With GFN1-xTB (tight binding), we obtain for triclinic Sn4Ge10SiC [P1] a bulk modulus K of 48 GPa.
With PET-OMat-S (machine-learned potential), we obtain for neutral interstitial Xe (Xe_{i}) in orthorhombic Zn3AuSr4 [Pmm2] (32-atom supercell, referenced to the pure elements) a defect formation enthalpy ΔHf of 2.38 eV.
Calculations on monoclinic PtCo8Rh2 [C2/m] with HISS yield a theoretical band gap of 0.00 eV.
Calculations on a (111)-oriented slab of Tl3Sr (thickness ~8 Å, Ba replacing the outermost Sr atoms) with HSE (remark: doubtful: the k-mesh, or the interpolation on it, may be too coarse) yield a density of electronic states g(E) within roughly 0.2 eV on either side of the Fermi level of 0.545 states/eV per atom.
With HSE, we obtain for a two-dimensional structure of MoWS2Se2 (remark: doubtful) an electron affinity (EA) of 4.11 eV.
With r2SCAN+rVV10, we obtain for substitutional Co on the Rh site (CoRh) (12-fold site) in monoclinic Ga4CuRh3 [C2/m] (1 out of 12) (remark: doubtful: it includes the strain energy of another functional's geometry) a ΔE_sub of 1.10 eV.
Calculations on tetragonal Zr3Si2 [P4/mbm] with PET-OMAD-S (machine-learned potential) yield a cell volume per atom of 18.2 Å3/atom.
With r2SCAN+rVV10, we obtain for Co substituting for Cu in stannite Cu2CdSnS4 [I-42m] (1 in 8) (remark: doubtful: the run may have ended in a false, metastable or unconverged electronic or spin state) a ΔE_sub of 0.74 eV.